Simulation summary

Ge(100)-(2×1), with one H on each dimer atom, ordered monolayer of the alkyne C10H18 (Ge-H* + R-C≡CH → Ge-CH=CHR*, R = octyl), 3.13 molecules per nm², 1 per cell by optB88-vdW on rev-vdW-DF2 geometries (remark: this kind of calculation missed its lab check; such changes were mostly too negative) -> work function change upon coating (vacuum level shift, no band bending) -0.78 eV
bare Mo(110) substrate, ordered monolayer of the phosphonic acid C8H19O3P (R-PO(OH)2 → RPO3* + H2, R = octyl), 1-molecule cell, 3.58 molecules/nm² by optB88-vdW on rev-vdW-DF2 geometries (remark: this kind of calculation missed its lab check; such changes were mostly too negative; noisy by about 0.05 eV) -> ΔWF upon coating -1.81 eV
pristine (-111) facet of monoclinic-phase HfO<sub>2</sub>, ordered monolayer of the phosphonic acid C11H25O4P (R-PO(OH)2 → RPO3H* + H*, R = 11-hydroxyundecyl, H* on a surface anion), 1-molecule cell, 2.29 molecules/nm² by BEEF-vdW on rev-vdW-DF2 geometries (remark: this kind of calculation missed its lab check; such changes were mostly too negative; protons moved, so the layer isn't quite the equation's product) -> work function change upon coating (vacuum level shift, no band bending) -1.23 eV
bare Cu(100) substrate, ordered monolayer of the phosphonic acid C2H7O3P (R-PO(OH)2 → RPO3H* + ½ H2, R = ethyl), 2-molecule cell, 4.51 molecules/nm² by rev-vdW-DF2 (remark: this kind of calculation missed its lab check; such changes were mostly too negative) -> ΔWF upon coating -1.36 eV
bare Ru(0001) substrate, ordered monolayer of the thiol C4H10S (R-SH → RS* + ½ H2, R = butyl), 2-molecule cell, 4.54 molecules/nm² by optB88-vdW on rev-vdW-DF2 geometries (remark: this kind of calculation missed its lab check; such changes were mostly too negative; noisy by about 0.05 eV) -> ΔWF upon coating -2.29 eV
clean anatase TiO<sub>2</sub>(101) surface, ordered monolayer of the sulfonic acid C8H18O3S (R-SO3H → RSO3* + H*, R = octyl, H* on a surface anion), 2-molecule cell, 3.45 molecules/nm² by BEEF-vdW on rev-vdW-DF2 geometries (remark: this kind of calculation missed its lab check; such changes were mostly too negative) -> work function change upon coating (vacuum level shift, no band bending) -0.75 eV
bare W(110) substrate, ordered monolayer of the thiol C7H8S (R-SH → RS* + ½ H2, R = benzyl), 2-molecule cell, 4.72 molecules/nm² by optB88-vdW on rev-vdW-DF2 geometries (remark: this kind of calculation missed its lab check; such changes were mostly too negative; noisy by about 0.05 eV) -> ΔWF upon coating -1.55 eV
pristine (-111) facet of monoclinic-phase ZrO<sub>2</sub>, ordered monolayer of the thiol C6H6S (R-SH → RS* + H*, R = phenyl, H* on a surface anion), 2-molecule cell, 4.51 molecules/nm² by optB88-vdW on rev-vdW-DF2 geometries (remark: this kind of calculation missed its lab check; such changes were mostly too negative; protons moved, so the layer isn't quite the equation's product) -> work function change upon coating (vacuum level shift, no band bending) -1.00 eV
bare Ir(111), ordered monolayer of the thiol C12H26S (R-SH → RS* + ½ H2, R = dodecyl), 3.93 molecules per nm², 1 per cell by BEEF-vdW on rev-vdW-DF2 geometries (remark: this kind of calculation missed its lab check; such changes were mostly too negative) -> ΔWF upon coating -1.83 eV
bare Co(0001) substrate, ordered monolayer of the carboxylic acid C12H24O2 (R-COOH → RCOO* + ½ H2, R = undecyl), 1-molecule cell, 3.81 molecules/nm² by optB88-vdW on rev-vdW-DF2 geometries (remark: this kind of calculation missed its lab check; such changes were mostly too negative; noisy by about 0.05 eV) -> ΔWF upon coating -1.25 eV
bare (0001) surface of α-Al<sub>2</sub>O<sub>3</sub>, ordered monolayer of the alcohol C12H26O (R-OH → RO* + H*, R = dodecyl, H* on a surface anion), 1-molecule cell, 2.56 molecules/nm² by BEEF-vdW on rev-vdW-DF2 geometries (remark: this kind of calculation missed its lab check; such changes were mostly too negative) -> work function change upon coating (vacuum level shift, no band bending) 0.90 eV
α-cristobalite SiO<sub>2</sub>(101) with 4.9 Q³ silanols per nm², ordered monolayer of the silanetriol C11H26O4Si (O-H* + R-Si(OH)3 → O-Si(OH)2R* + H2O, R = 11-hydroxyundecyl), 2-molecule cell, 4.9 molecules/nm² by r2SCAN+rVV10 on rev-vdW-DF2 geometries (remark: this kind of calculation missed its lab check; such changes were mostly too negative; the silanes aren't cross-linked) -> work function change upon coating (vacuum level shift, no band bending) 1.12 eV
unfunctionalized TiN(100), ordered monolayer of the amine C6H7N (R-NH2 → RNH2*, R = phenyl), 2-molecule cell, 4.48 molecules/nm² by BEEF-vdW on rev-vdW-DF2 geometries (remark: this kind of calculation missed its lab check; such changes were mostly too negative) -> ΔWF upon coating -0.97 eV
unfunctionalized Cu<sub>2</sub>O(111), ordered monolayer of the amine C6H7N (R-NH2 → RNH2*, R = phenyl), 1-molecule cell, 3.23 molecules/nm² by r2SCAN+rVV10 on rev-vdW-DF2 geometries (remark: this kind of calculation missed its lab check; such changes were mostly too negative; a non-stoichiometric surface may be more stable; includes a rearrangement of the surface) -> work function change upon coating (vacuum level shift, no band bending) -1.93 eV
bare Au(111), ordered monolayer of the phosphonic acid C8H19O3P (R-PO(OH)2 → RPO3* + H2, R = octyl), 3.92 molecules per nm², 2 per cell by BEEF-vdW on rev-vdW-DF2 geometries (remark: this kind of calculation missed its lab check; such changes were mostly too negative; without the herringbone reconstruction) -> ΔWF upon coating 0.35 eV
pristine (001) facet of monoclinic-phase WO<sub>3</sub>, ordered monolayer of the amine C18H39N (R-NH2 → RNH2*, R = octadecyl), 1-molecule cell, 1.84 molecules/nm² by BEEF-vdW on rev-vdW-DF2 geometries (remark: this kind of calculation missed its lab check; such changes were mostly too negative) -> work function change upon coating (vacuum level shift, no band bending) -1.27 eV